Calculated properties

otherwise H-covered 3C-SiC(001)-2×1, reaction NH3(g) → NH2* + H* (dissociative adsorption) at the two atoms of one dimer (bare Si and bare Si), 1.52 nm² supercell / r2SCAN+rVV10 / transition-state interatomic distance of the N–Si bond made in the reaction: 1.84 Å / transition-state interatomic distance of the H–Si bond made in the reaction: 1.90 Å / transition-state interatomic distance of the N–H bond broken in the reaction: 1.39 Å / lower bound on ν_imag at the transition state: 1414 cm-1